Simulation summary

## AuIn2 (Fm-3m)
DFT (r2SCAN) results
lowest optical phonon at the zone centre (negative if imaginary): 114.4 cm⁻¹
electron-phonon coupling constant λ: 0.410
electrons' mean free path at 300 K: 15.04 nm